Calculated properties

Crystal, Symmetry, System, Functional, Result
CoPdNi2, P-6m2, "Zn_Pd center, substituted fraction x = 1/9", N12, density of states within about 0.4 eV of the Fermi level 1.281 states/eV per atom; spin polarisation near the Fermi level -67.16 %; largest spin moment on one atom 1.735 μB
TiPtS4, P-3m1, "S_Pt^{0} center, 36 atoms/cell", rVV10, density of states within about 0.4 eV of the Fermi level 0.295 states/eV per atom
Zr4RhCo, I422, "Sc_Zr center, substituted fraction x = 1/16", DFT-HSE06, density of states within about 0.4 eV of the Fermi level 0.792 states/eV per atom
Ti5GeSi2, Ama2, "neutral Si interstitial, 32-atom cell", DFT-HSE06, density of states within about 0.4 eV of the Fermi level 0.434 states/eV per atom